DFT results

Ti$_{2}$MnO$_{5}$ (Cmcm) by r²SCAN+U and HSE06 -> static k value 23.6
CuCaGe$_{2}$O$_{6}$ (P2$_{1}$/c) by r²SCAN and HSE06 -> static k value 10.7
WMoS4 (P-6m2) by r²SCAN and r²SCAN+rVV10 -> static k value 11.3
Mo$_{2}$InCuO$_{8}$ (C2/c) by DFT-r2SCAN -> static k value 22.3
Ti$_{2}$Ca$_{2}$O$_{5}$Se$_{2}$ (C2/m) by DFT-r2SCAN -> static k value 48.0
antifluorite Rb$_{2}$Te by r²SCAN and r²SCAN+rVV10 -> static k value 5.3
BiSrO$_{3}$ (R$\bar{3}$) by DFT-r2SCAN -> static k value 41.7
CdZnO2 (Pmn21) by DFT-r2SCAN -> static k value 11.7
ZnAgBaF$_{6}$ (C2) by r²SCAN and HSE06 -> static k value 9.2
diamond-cubic Ge by DFT-r2SCAN -> static k value 17.5; vs measured: static permittivity 15.8 (cubic)
NbInMg$_{2}$N$_{4}$ (Pmn2$_{1}$) by DFT-r2SCAN -> static k value 10.7
Fe$_{2}$Cs$_{3}$F$_{9}$ (P6$_{3}$/mmc) by r²SCAN+U and HSE06 -> static k value 6.8